First-principles data

[scalar-relativistic Hartree-Fock] isolated neutral Co–Ba atom pair, energies in the center-of-mass system, collision at zero impact parameter, lowest state found (remark: not checked against measurements): distance of closest approach (at 10 eV) = 1.740 Å, distance of closest approach (at 30 eV) = 1.382 Å, distance of closest approach (at 100 eV) = 1.092 Å, distance of closest approach (at 300 eV) = 0.866 Å, distance of closest approach (at 1000 eV) = 0.631 Å, distance of closest approach (at 3000 eV) = 0.4527 Å
[scalar-relativistic PBE0] isolated neutral Be–Re atom pair, energies in the center-of-mass system, collision at zero impact parameter, lowest state found (remark: not checked against measurements): distance of closest approach (at 300 eV) = 0.581 Å, distance of closest approach (at 1000 eV) = 0.388 Å, distance of closest approach (at 3000 eV) = 0.2482 Å
[scalar-relativistic ωB97M-V] isolated neutral Zn–Y atom pair, energies in the center-of-mass system, collision at zero impact parameter, lowest state found (remark: not checked against measurements): distance of closest approach (at 1000 eV) = 0.607 Å, distance of closest approach (at 3000 eV) = 0.4246 Å
[scalar-relativistic CCSD(T)] isolated neutral Al–Ga atom pair, energies in the center-of-mass system, collision at zero impact parameter, lowest state found (remark: not checked against measurements): distance of closest approach (at 1000 eV) = 0.4616 Å, distance of closest approach (at 3000 eV) = 0.3071 Å
[scalar-relativistic PBE0] an isolated pair of neutral He and Mo atoms, lowest electronic state found, head-on collision, by centre-of-mass energy (remark: not checked against measurements): distance of closest approach (at 1000 eV) = 0.2625 Å, distance of closest approach (at 3000 eV) = 0.1476 Å
[scalar-relativistic ωB97M-V] an isolated pair of neutral Se and Ag atoms, lowest electronic state found, head-on collision, by centre-of-mass energy (remark: not checked against measurements): distance of closest approach (at 1000 eV) = 0.647 Å, distance of closest approach (at 3000 eV) = 0.4634 Å
[scalar-relativistic ωB97M-V] isolated neutral Rh–Ir atom pair, energies in the center-of-mass system, collision at zero impact parameter, lowest state found (remark: not checked against measurements): distance of closest approach (at 300 eV) = 0.960 Å, distance of closest approach (at 1000 eV) = 0.732 Å, distance of closest approach (at 3000 eV) = 0.539 Å
[scalar-relativistic CCSD(T)] isolated neutral P–Te atom pair, energies in the center-of-mass system, collision at zero impact parameter, lowest state found (remark: not checked against measurements): distance of closest approach (at 1000 eV) = 0.571 Å
[scalar-relativistic ωB97M-V] an isolated pair of neutral Au and Bi atoms, lowest electronic state found, head-on collision, by centre-of-mass energy (remark: not checked against measurements): distance of closest approach (at 300 eV) = 1.071 Å, distance of closest approach (at 1000 eV) = 0.812 Å, distance of closest approach (at 3000 eV) = 0.608 Å
[scalar-relativistic CCSD(T)] an isolated pair of neutral K and Tl atoms, lowest electronic state found, head-on collision, by centre-of-mass energy (remark: not checked against measurements; lacks spin-orbit coupling, which matters here): distance of closest approach (at 1 eV) = 2.487 Å, distance of closest approach (at 3 eV) = 2.174 Å, distance of closest approach (at 10 eV) = 1.812 Å, distance of closest approach (at 30 eV) = 1.484 Å, distance of closest approach (at 100 eV) = 1.150 Å
[scalar-relativistic PBE0] isolated neutral Ag–Sb atom pair, energies in the center-of-mass system, collision at zero impact parameter, lowest state found (remark: not checked against measurements): distance of closest approach (at 1 eV) = 2.039 Å, distance of closest approach (at 3 eV) = 1.926 Å, distance of closest approach (at 10 eV) = 1.726 Å, distance of closest approach (at 30 eV) = 1.497 Å, distance of closest approach (at 100 eV) = 1.229 Å, distance of closest approach (at 300 eV) = 0.977 Å
[scalar-relativistic CCSD(T)] isolated neutral P–Y atom pair, energies in the center-of-mass system, collision at zero impact parameter, lowest state found (remark: not checked against measurements): distance of closest approach (at 1 eV) = 1.827 Å, distance of closest approach (at 3 eV) = 1.744 Å, distance of closest approach (at 10 eV) = 1.564 Å, distance of closest approach (at 100 eV) = 1.039 Å, distance of closest approach (at 300 eV) = 0.770 Å, distance of closest approach (at 1000 eV) = 0.524 Å
[scalar-relativistic LDA] isolated neutral Mg–Cu atom pair, energies in the center-of-mass system, collision at zero impact parameter, lowest state found (remark: not checked against measurements): distance of closest approach (at 1000 eV) = 0.4391 Å, distance of closest approach (at 3000 eV) = 0.2906 Å
[scalar-relativistic MP2] an isolated pair of neutral Cr and Pb atoms, lowest electronic state found, head-on collision, by centre-of-mass energy (remark: not checked against measurements): distance of closest approach (at 300 eV) = 0.894 Å, distance of closest approach (at 1000 eV) = 0.657 Å
[scalar-relativistic LDA] an isolated pair of neutral K and Pt atoms, lowest electronic state found, head-on collision, by centre-of-mass energy (remark: not checked against measurements; lacks spin-orbit coupling, which matters here): distance of closest approach (at 1 eV) = 1.746 Å, distance of closest approach (at 3 eV) = 1.669 Å, distance of closest approach (at 10 eV) = 1.517 Å, distance of closest approach (at 30 eV) = 1.322 Å, distance of closest approach (at 100 eV) = 1.073 Å
[scalar-relativistic LDA] an isolated pair of neutral Li and Au atoms, lowest electronic state found, head-on collision, by centre-of-mass energy (remark: not checked against measurements): distance of closest approach (at 1 eV) = 1.478 Å, distance of closest approach (at 3 eV) = 1.393 Å, distance of closest approach (at 10 eV) = 1.217 Å, distance of closest approach (at 30 eV) = 1.002 Å, distance of closest approach (at 100 eV) = 0.753 Å, distance of closest approach (at 300 eV) = 0.544 Å